Calculated properties

r2SCAN+rVV10 gives Pnma Ca2GeO4(100) on I4/mmm Bi2O2Se(112) a work of separation W_sep of 1.26 J m-2, a closest atomic contact across the interface of 2.29 Å and an interface dipole barrier of -1.60 eV.